Calculated properties

crystal	symmetry	functional	bulk modulus K [GPa]
GaAsO₄	I4̄	PET-OMAD-S (machine-learned potential)	24
PbSiGe₄	Cc	PET-OMat-S (machine-learned potential)	52
WNbGe2Si2	Cm	SevenNet-0 (machine-learned potential)	161
Nb₅Ni	P4/mmm	PET-OMat-S (machine-learned potential)	175
Ba₂Cu₂STeSe	Cm	DFT (PBEsol)	50
InB₂N₂P	I4̄m2	DFT (PBEsol)	189
BaLuTe₂	P4/mmm	MACE-MPA-0 (machine-learned potential)	40
HfZrGeN	P-6m2	DFT (PBEsol)	175
Rb₃Cd₂Cl₇	I4/mmm	HISS+SOC	25
CuIrGeS₄	Imma	PET-OMat-S (machine-learned potential)	92
NbCuIn2	P4/mmm	MACE-MPA-0 (machine-learned potential)	122
SrPbCu₂P₂	P3̄m1	hybrid DFT (HSE06)	72